Computed values

Calculations on a neutral missing Ga atom (site 1 of 4) in Ga9 Sc1 Y2 (space group P4/mmm, tetragonal) (24-atom supercell) with r2SCAN yield an average outward displacement of the defect's nearest neighbors of -0.054 angstrom and a largest host-atom relaxation distance of 0.259 angstrom.
Calculations on substitutional Bi on the Sn site in Be1 Cu2 Se4 Sn1 (space group I4̄, tetragonal) (site fraction 1/4) with HSE06 yield a calculated widest band gap in the vicinity of the Fermi level of 0.655 eV and a calculated E_gap (HOMO-LUMO) of 0.000 eV.
Calculations on substitutional Fe on the Pd site in Au1 Cu3 Pd2 (space group P4/mmm, tetragonal) (site fraction 1/8) with r2SCAN yield a substitution energy of 1.02 eV.
Calculations on Ge1 Mn2 Rh3 (space group P3̄m1, trigonal) with BEEF-vdW (remark: doubtful: it includes the strain energy of another functional's geometry) yield a ΔEf of -0.39 eV per atom.
With PBEsol, we obtain for a (100) film of Ni1 Rh4 Zn1 (thickness: approx. 13 Å, indexing: ordered cell, substitution: Pt for outermost Ni) a mean density of states in a window of roughly ±0.2 eV centred on EF of 1.521 states/eV per atom.
Calculations on a (101) slab of Cr2 Ga4 Sc1 (space group I4/mmm, tetragonal) (t_film = 3.9 Å) with PBEsol yield a mean density of states in a window of roughly ±0.2 eV centred on EF of 0.917 states/eV per atom and a largest single-site spin moment (m_max) of 0.000 μB.
Calculations on Ga1 In1 Pt4 Y2 (space group P3̄m1, trigonal) with LDA yield a mean density of states in a window of roughly ±0.2 eV centred on EF of 0.507 states/eV per atom.
With HSE06, we obtain for the (010) surface of TiVO4 (space group P21/m) (3.7 Å film) an E_vac − E_VBM of 6.50 eV.
With optB86b-vdW, we obtain for Ba2 Cl6 Sr1 (space group Immm, orthorhombic) a calculated Eg^dir of 5.379 eV.
With PET-MAD-S 1.6+D3(BJ) (machine-learned potential), we obtain for Br1 Po1 Rh1 (space group C2/m, monoclinic) (remark: without LO-TO splitting) a highest phonon wavenumber at q = 0 (without LO–TO splitting) of 199 cm-1.
With r2SCAN+rVV10, we obtain for the (110) surface of W3MoCr2 (space group P4/mmm) (8.6 Å film) a mean density of states in a window of roughly ±0.2 eV centred on EF of 0.846 states/eV per atom.
With vdW-DF-C09, we obtain for a (101̄0) slab of In3 Ir2 Mg3 Pt1 (space group P6̄2m, hexagonal) (t_film = 19.7 Å) a vacuum work function of 3.93 eV.
With HSE06, we obtain for N4 Nb2 Ta1 V1 (space group P6̄m2, hexagonal) (remark: doubtful: it includes the strain energy of another functional's geometry) a ΔEf of -1.25 eV per atom.
With MS-B86bl, we obtain for Sc2As (space group P4/nmm) a mean density of states in a window of roughly ±0.4 eV centred on EF of 0.727 states/eV per atom.
Calculations on HfTa3Si2 (space group Fmm2) with PET-OMAD-S (machine-learned potential) yield a Hill shear modulus of 92.21 GPa, a Hill Young's modulus EH of 235.6 GPa, a Poisson's ratio (Hill) of 0.277, a polycrystalline P-wave velocity of 4.765 km/s, a polycrystalline shear wave velocity of 2.645 km/s and a Debye temperature ΘD from the average sound velocity of 345.8 K.
Calculations on Ga1 O1 Y3 (space group Cmcm, orthorhombic) with optB88-vdW yield a mean density of states in a window of roughly ±0.4 eV centred on EF of 0.753 states/eV per atom.
Calculations on the (100) surface of Ni3Al (space group Pmmn) (8.1 Å film) with PET-OMat-S (machine-learned potential) yield a surface energy σ of 1.86 J/m2.
Calculations on Hf4 N6 Ti1 Zr1 (space group P3, trigonal) with HISS yield a mean density of states in a window of roughly ±0.4 eV centred on EF of 0.208 states/eV per atom.
Calculations on Co1 Mo1 Si1 (space group F4̄3m, cubic) with PBEsol yield a ΔEf of -0.25 eV per atom.
With MACE-MPA-0+D3(BJ) (machine-learned potential), we obtain for substitutional Pd on the Hf site in HfGeO₄ (hafnium germanate) (space group I4₁/a, tetragonal) (site fraction 1/8) a substitution energy of 12.42 eV.
Calculations on substitutional Pb on the Ga site in As3 Ga4 Sb1 (space group I4̄2m, tetragonal) (site fraction 1/20) with r2SCAN yield a substitution energy of 1.74 eV.
With TASK, we obtain for a sheet of Cl6 Cu2 Sn1 (space group R3, rhombohedral) (layer number N = 1) an E_vac − E_VBM of 5.71 eV.
Calculations on Ti8Ir2AgAu (space group I4/mmm) with r2SCAN-L yield a mean density of states in a window of roughly ±0.4 eV centred on EF of 0.589 states/eV per atom and an energy of mixing ΔE_mix (reference states: Ti₄IrAu and Ti₄IrAg, both in space group P4/mmm) of -3.503 meV atom⁻¹.
With MGGAC, we obtain for Ag2 Se1 Sr1 Te1 (space group P3m1, trigonal) a calculated widest band gap in the vicinity of the Fermi level of 1.326 eV and a calculated E_gap (HOMO-LUMO) of 1.326 eV.
Calculations on Ba3 O9 Ru2 Sc1 (space group P3̄m1, trigonal) with r2SCAN yield a mean density of states in a window of roughly ±0.4 eV centred on EF of 0.476 states/eV per atom and a largest single-site spin moment (m_max) of 1.465 μB.
Calculations on a (100) film of Cd2 Hg1 Te3 (thickness ≈ 14 Å, indexed as {11-20} in the underlying hexagonal cell, S substituted for the outermost Te) with PBEsol yield a calculated band-gap energy of 0.80 eV.
With MS-PBEl, we obtain for A15 V3Pd (space group Pm-3n) a mean density of states in a window of roughly ±0.4 eV centred on EF of 1.264 states/eV per atom.
Calculations on a (100) slab of Cu1 Li5 O4 (space group P1̄, triclinic) (t_film = 9.9 Å) with PBEsol+U+D3(BJ) yield an E_vac − E_VBM of 4.44 eV.
With HSE06, we obtain for a (100) slab of Ag1 Tb1 Te2 (space group P4̄2₁m, tetragonal) (t_film = 13.9 Å) (remark: not the ground state; doubtful) a calculated band-gap energy of 1.30 eV.
Calculations on a neutral Mg interstitial in MgZnGe3O8 (space group Cm) (26-atom cell) with r2SCAN yield a calculated widest band gap in the vicinity of the Fermi level of 2.654 eV and a calculated E_gap (HOMO-LUMO) of 2.654 eV.
With MS1, we obtain for a (010) slab of TeO₂ (tellurium dioxide) (space group Ima2, orthorhombic) (t_film = 13.1 Å) an E_vac − E_VBM of 6.98 eV.
Calculations on substitutional Na on the Sn site in A15 niobium-tin (dopant: Na, 12.5%) with HSE06 yield a mean density of states in a window of roughly ±0.4 eV centred on EF of 0.875 states/eV per atom.